Calculated properties

Crystal; System; Functional; C 2p share of the orbital emptied by vertical ionization [%]; H 1s share of the orbital emptied by vertical ionization [%]; W 5d share of the orbital emptied by vertical ionization [%]; Root-mean-square radius of the orbital emptied by vertical ionization [Å]
gaseous WHEt5; name: pentaethylhydridotungsten; ωB97M-V//ωB97X-D3(BJ); 57; 19; 16; 2.2